Calculated properties

Ca,Nb co-doped antipolar orthorhombic Pbca ZrO2 with 3.12% Ca and 6.25% Nb on the cation sites, zero pressure, one Zr29Nb2CaO64 SQS by r2SCAN+rVV10 => effective coordination number (ECN) of Nb 6.6, average bond length l_av of Nb 2.049 Å, effective coordination number (ECN) of Zr 6.8, average bond length l_av of Zr 2.148 Å, effective coordination number (ECN) of Ca 6.8, average bond length l_av of Ca 2.305 Å